Q: What does rev-vdW-DF2 give for the CaRhBi (010) surface [Pnma] (film thickness 7.0 Å)?
A: The electronic density of states near the Fermi level (within about 0.2 eV) is 0.802 states/eV per atom.